Computed values

gas-phase proton-transfer reaction Ta(CH3)2Cl3 + HCl → Ta(CH3)Cl4 + CH4 by ωB97X-D3(BJ) => Ta–C interatomic distance for the bond that reacts in the first reactant 2.14 angstrom, Mayer bond order of the reacting Ta-C bond in the first reactant 1.11, Hirshfeld atomic charge on tantalum in reactant 1 0.65 e, separation between the H and Cl atoms of the second reactant's reacting bond 1.28 angstrom, Mayer bond order (MBO) of the reactive H–Cl bond in the second reactant 0.99